TiZrBa₂O₆ in Pmm2, no. 25, +1.5% uniaxial strain parallel to [001] / LAK (remark: doubtful) / orientationally averaged effective hole mass (harmonic average) 1.399 m₀